Simulation summary

| Formula | Space group | Method | Result |
|---|---|---|---|
| Ti2PtSiGe | I4/m | hybrid DFT (HSE06) | volume 15.0 Å³/atom |
| Ag2Ni2TeO6 | C2/m | DFT (r2SCAN) | average DOS within approximately ±0.4 eV of the Fermi level 0.123 states/eV per atom; spin polarization near the Fermi level 63.77 %; largest local magnetic moment (spin contribution) 1.616 Bohr magnetons |
| Ca2InBi5 | I4/mmm | DFT-PBEsol | K$_{0}$ 48 GPa |
| GaNi$_{6}$Mn | P4/mmm | SevenNet-0 (machine-learned potential) | formation energy from the elements -0.16 eV atom⁻¹ |